First-principles data

We ran DFT-r2SCAN on chalcopyrite CdSb2Si and found that its bulk modulus B0 is 51 GPa. We ran rVV10 on Cd2SnGeBr8 (space group P-1) and found that its bulk modulus B0 is 21 GPa. We ran SevenNet-l3i5 (machine-learned potential) on ordered Pd3In1.5Ga0.5Mg (space group Cmmm) (remark: doubtful: it relaxed to a cell whose proportions differ from the given one's by over 8%) and found that its bulk modulus B0 is 120 GPa. We ran HISS on Al2MoPt (space group P4/mmm) and found that its bulk modulus B0 is 206 GPa.